First-principles data

Compound & Space group & System & Theory & Remark & Result \\
\hline
(010) MgSc5Se6 surface & C2/m & d_slab = 11.5 Å & HSE06 & doubtful: it includes the strain energy of another functional's geometry & surface energy 0.81 J/m2 \\
Mg2Si3O8 & C2/m & - & PBEsol & - & mean electron effective mass 0.40 m_e \\